Formula, Space group, Case, Method, Remark, Result
CH3O* → HCHO* + H* on Pt(111), -, -, r2SCAN+rVV10//rev-vdW-DF2, the same calculation in rev-vdW-DF2 missed its lab check, "forward barrier Ea,fwd, referenced to the adsorbed reactant 0.35 eV"
cleavage of adsorbed TiI4 into adsorbed TiI3 and one I adatom on the Si-terminated (021) face of TiSi2 in the C49 structure (lattice constants ordered a < c < b), -, -, RPBE//rev-vdW-DF2, this method puts whole depositions too far uphill; the surface itself rearranges, reaction energy with each species adsorbed separately -0.58 eV
amorphous TiO2 with 4.1 OH/nm², -, "reaction O-H* + HfCl4 → O-HfCl3* + HCl at a full inhibitor layer of 3-hexyne (bound by hexyne + H* → C6H11*; 2.7 per nm²), surface cell area 1.46 nm²", optB88-vdW//r2SCAN+rVV10, not checked against measurements; one patch of a glass that a learned potential made, "ΔE, separated reactants → adsorbed products -1.11 eV"
reduced-density amorphous InGaZnO4 (ρ = 5.24 g cm⁻³), -, "O atom (bonded to 3 Ga; 3.87 Å from the defect) at an O vacancy (charge 0; the missing O was bonded to 2 In and 1 Ga; nearest metals In at 1.7 Å, In at 1.8 Å, Ga at 2.2 Å, Ga at 2.9 Å and In at 3.4 Å)", HSE06 on r2SCAN geometries, such values missed their lab check; a learned potential made the glass, oxygen-17 quadrupolar coupling C_Q 4.99 MHz
wet-etch reaction in which liquid water breaks the Si-Si bond of silicon modeled as a SiH2(OH)-SiH(SiH3)2 cluster, -, "3 additional explicit water molecules, pure water, direct pathway without an adduct", DLPNO-CCSD(T)/CBS//B3LYP-D4 plus ωB97M-V/SMD solvation, this method missed its lab check, Gibbs free energy barrier at 25 °C (largest rise from the reactants or any preceding minimum) 95.1 kJ mol⁻¹; log10 of the reaction rate per bond in 1/s from the Eyring equation for pure water at 25 °C -3.9
2×1-reconstructed Si(100) with each dimer atom terminated by one H, -, "reaction Si-H* + Hf(NEt2)4 → Si-Hf(NEt2)3* + HNEt2 (ligand exchange on a hydrogen-ended surface), 1.18 nm² supercell", RPBE//r2SCAN+rVV10, not checked against measurements; a lower path may exist; crowded by its periodic images, "surface reaction barrier from the adsorbed reactant, E_act 0.94 eV; relative energy of the transition state (zero = separated reactants) 1.54 eV; reverse barrier from the adsorbed products -0.26 eV"
TiN(001)/amorphous Al2O3/TiN(001) with an excess of 5.2 O atoms nm⁻², -, O atom (bonded to 2 Al at 1.83 to 1.91 Å and 1 Y at 2.26 Å; bonded to the added Y; 4.2 Å into the amorphous Al2O3 from the electrode's outer plane) at Y on Al's site (3.6 Å into the amorphous Al2O3 from the electrode's outer plane) in a stack, r2SCAN ΔSCF, "atoms' shifts narrowly missed their lab check; one small model of the interface; the stack has a lower, rebuilt form; includes a wider rearrangement of the stack; atoms move off their sites; the shift's zero is unsure by a few tenths of an eV", "O 1s BE shift (reference: mean peak position in defect-free amorphous Al2O3, 3–5.5 Å from the metal) -0.80 eV"
"vacancy-compensated 12.5 cation% Al-doped HfO2 in the polar Pca21 structure (3.12% of O sites vacant, dopants grouped on neighbouring cation sites)", -, fully relaxed Hf28Al4O62 supercell, PBEsol, not checked against measurements, mean high-frequency relative permittivity 4.89
"bare, unpassivated (0001) surface of the α polymorph of Al2O3", -, "Cl atom (in Cl5Si2; bonded to Si; one of 2 alike) of reacted Si2Cl6 (split into Cl5Si2 (on Al and O) and Cl (on Al)), adsorbed at an areal density of 0.73/nm²", PBEsol ΔSCF on r2SCAN+rVV10 geometries, "its lab check passed, but had no case like this; other products may be lower", binding energy Eb of the chlorine 2p3/2 level with respect to the vacuum level of the surface without adsorbates (calibrated to one measured line) 204.48 eV
gaseous SbF5, -, name: antimony pentafluoride, CCSD(T)//ωB97X-D3(BJ), not checked against measurements, ionization energy without geometry relaxation 15.72 eV; adiabatic IP 13.93 eV; vertical electron affinity EA_v 1.33 eV; adiabatic electron affinity (AEA) 2.95 eV; E(neutral) − E(anion) at the anion's equilibrium geometry 4.48 eV
the reaction Al(N(CH3)2)* → Al* + N(CH3)2* on Al/Rh-terminated RhAl(110), -, -, optB88-vdW//rev-vdW-DF2, the same calculation in rev-vdW-DF2 missed its lab check, "forward barrier Ea,fwd, referenced to the adsorbed reactant 1.18 eV"
low quartz (silicon dioxide), -, "point defect C_i, spin magnetic moments of 0 and 1 μB in charge states 0 and -1, respectively", HSE06, -, total mass-weighted distortion ΔQ (0/-1) 5.70 amu^½ Å; peak atomic displacement for the 0/-1 charge-state pair 0.63 angstrom
F on O's site in amorphous In-Ga-Zn oxide (In:Ga:Zn = 2:2:1), -, "Fermi level at the conduction band minimum, against ½F2 and ½O2", HSE06, "a learned potential made the glass; not checked against measurements; some sites trap no further electrons; some of its traps are shallow in r2SCAN, and may ionise in a larger cell", "standard deviation of the formation energy over sites, charge state -1 0.44 eV"
"copper (111) surface, bare before adsorption, with 1.5 × 10¹⁴ Cl atoms/cm² adsorbed", -, 0.66 nm² supercell, r2SCAN+rVV10, -, "mean net atomic charge (Bader) before modification, surface Cu that gains 1 added Cl neighbours -0.03 e; q_Cu from Bader analysis, averaged over surface Cu with 1 bonded added Cl, after modification 0.14 e; mean interatomic distance, prior to modification, along the Cu–Cu back bonds that stay intact, for surface Cu binding 1 added Cl 2.513 angstrom; avg. Cu-Cu back bond length, modified surface, intact bonds, surface Cu with 1 added Cl 2.540 angstrom"
W (tungsten), "Im-3m, No. 229", point defect Al_W, RPBE on r2SCAN geometries, not checked against measurements, "dissolution energy of Al, referenced to bulk Al 0.01 eV"
"In-Ga-Zn oxide (amorphous, 4:1:1 metal atomic ratio)", -, "O atom (neighbours In at 2.10 Å (which has 5 O), In at 2.15 Å (5 O), In at 2.18 Å (4 O); 2.34 Å from the defect) at an O vacancy holding one H (charge -1; as H on metal; the missing O was bonded to 2 In, 1 Ga and 1 Zn; nearest metals Zn at 1.8 Å, In at 1.8 Å, Zn at 2.5 Å, In at 2.7 Å and In at 3.5 Å)", HSE06 on r2SCAN geometries, "such values missed their lab check; a learned potential made the glass; it may ionize in a larger cell; metals trap two of the electrons, and in HSE06 such forms are almost never as stable as charge +1", oxygen-17 quadrupolar coupling C_Q 6.16 MHz; asymmetry parameter η of the electric field gradient tensor 0.20